YLa₂Ga₃ (P4/mmm) / MACE-MPA-0 (machine-learned potential) / softest optical mode frequency at q = 0 (negative if unstable) 58.66 cm^-1
HfSn2S6 (R-3), at 1 GPa / PET-OMAD-S+D3(BJ) (machine-learned potential) / softest optical mode frequency at q = 0 (negative if unstable) 53.99 cm^-1
In₂SnF₄ (I4/mmm) / vdW-DF-cx / softest optical mode frequency at q = 0 (negative if unstable) 55.53 cm^-1
φ-AgIn2 (I4/mcm) / PET-OMAD-S (machine-learned potential) / softest optical mode frequency at q = 0 (negative if unstable) 47.29 cm^-1